Li12Mn2O9 (lithium manganese oxide) (space group P1) | r2SCAN+U | n-type DOS effective mass 8.0 m₀ | effective density of states in the conduction band at 300 K 5.7e+20 per cm³ | energy offset of the next same-spin conduction band 0.13 eV | exchange splitting between the conduction band minima of the two spin channels 1.82 eV | hole eff. mass 15 m₀ | valence-band density-of-states effective mass 8.0 m₀
(H3O)Ga(H5O2)F5·2H2O (space group Pc) | r2SCAN+rVV10 | n-type DOS effective mass 0.56 m₀ | effective density of states in the conduction band at 300 K 1e+19 per cm³ | ΔE to next CB 0.63 eV | hole eff. mass 7.6 m₀ | valence-band density-of-states effective mass 8.3 m₀ | effective density of states at the valence band edge at 300 K 6e+20 per cm³